First-principles data

With TASK, we obtain for interstitially incorporated O close to where an amorphous HfO<sub>2</sub> film meets a single layer of WSe<sub>2</sub> (0.2 Å into the monolayer WSe2 from interface 1, bonded to 1 Hf + 1 Se at charge 0, bonded to 3 Hf at charge -2) (remark: one site in one model; one charge is only metastable; the defect moves or rebonds away from this site; not converged with the cell's size; its depth differs with its charge; the same calculation in HSE06 missed its lab check) an energy separation from the monolayer WSe<sub>2</sub> VBM up to the (0/-2) transition level of -0.28 eV and an energy separation from the monolayer WSe<sub>2</sub> VBM up to the (-1/-2) transition level of -1.88 eV.